HSE gives AuH2Li (space group #166) a calculated smallest valence-to-conduction band gap at the same k-point of 1.241 eV and a directional harmonic mean hole mass ⟨1/mh*⟩⁻¹ of 0.147 m_e.

optPBE-vdW gives Cd5OS4 (space group #119) a calculated smallest valence-to-conduction band gap at the same k-point of 0.699 eV.

PBEsol+D3(BJ) predicts that CdHg2Zn2S5 (space group R3m) has a calculated smallest valence-to-conduction band gap at the same k-point of 0.427 eV.

HSE gives Sr2SnS3 (space group C2/c) a calculated smallest valence-to-conduction band gap at the same k-point of 2.700 eV.